Simulation summary

Within the study of a defect (r2SCAN, against HSE06's band edges), a Cd_In center in Cu2In2SeS3 (C2) is found to have a defect formation energy at mid-gap under the most favorable growth conditions of 0.36 eV.

Within DFT (r2SCAN), PdAg2S (Cmcm) is found to have a G of 15 GPa and a modulus of elasticity in tension of 43 GPa.

La23PtAl72 (P-6m2) was studied in DFT-PBEsol, where its net magnetization equals 0.00 μB per atom.

CdAlSbSe (R3m) was studied in r2SCAN with spin-orbit coupling, where its E_g (r2SCAN+SOC) equals 0.82 eV.

Within DFT (r2SCAN), Ag8Zn4In (C2/m) is found to have a K_0 of 98 GPa.

Sc5O2 (C2/m) was studied in r2SCAN+rVV10, where its K_0 equals 95 GPa.

Ag2InGaO4 (P-3m1) was studied in DFT (r2SCAN), where its electron density-of-states effective mass equals 0.33 m₀, its hole density-of-states effective mass equals 9.86 m₀, its smallest vertical gap to the next band up among states near the conduction band edge equals 1.53 eV, its minimum directional electron effective mass equals 0.26 m₀, its maximum directional electron effective mass equals 0.39 m₀ and its absolute CBM offset between spin channels equals 0.00 eV.

Li2Ba4Cd3P6 (Cmcm) was studied in DFT (r2SCAN), where its ρ equals 4.77 g/cm^3, its energy above the convex hull of competing phases equals -25 meV/atom and its crystal binding energy relative to isolated atoms equals 3.30 eV/atom.

Within DFT (r2SCAN), Ca23PdHf4O32 (Cmmm) is found to have a K_0 of 110 GPa.

Y4CuTe (Pnma) was studied in hybrid DFT (HSE06), where its calculated energy band gap equals 0.00 eV.

The (11-26) surface of Sr2Au6Zn3 (R-3c) was studied in DFT (r2SCAN) (remark: on (11−26), O next to Sr, H to Au), where its r2SCAN E_act for H2O_ads dissociation equals 0.54 eV, its E_FS(H2O dissociation, adjacent fragments, r²SCAN) equals -1.01 eV and its r²SCAN transition state energy for dissociative chemisorption of H2O equals -0.243 eV.

Within r2SCAN+rVV10, CdC5N4H5Cl3 (P21/c) is found to have a ρ of 2.52 g/cm^3, an energy above the convex hull of competing phases of 163 meV/atom and a crystal binding energy relative to isolated atoms of 4.50 eV/atom.